Computed values

At the r2SCAN+rVV10 level, Sc4Co7Ge6 (Im-3m) shows a density of 7.25 g/cc, an E_hull (compound itself excluded from the hull) of -31 meV/atom, an E_coh per atom of 5.04 eV atom⁻¹ and a D(EF) of 0.29 per eV per atom.
According to r2SCAN+rVV10, Pd7Se4 (P21212) has a density of 9.27 g/cc, an E_hull (compound itself excluded from the hull) of -8 meV/atom, an E_coh per atom of 4.12 eV atom⁻¹ and a D(EF) of 0.44 per eV per atom. As measured, Pd7Se4 (P21212) has a density of 9.39 g/cm³ (annealed at 405 C).
According to r2SCAN+rVV10, SrYAgS3 (C2/m) has a density of 4.59 g/cc, an E_hull (compound itself excluded from the hull) of 2 meV/atom and an E_coh per atom of 5.01 eV atom⁻¹.
At the DFT (PBEsol) level, RuBe4 (Cmcm) shows a density of 5.06 g/cc, an E_hull (compound itself excluded from the hull) of 50 meV/atom and a D(EF) of 0.29 per eV per atom.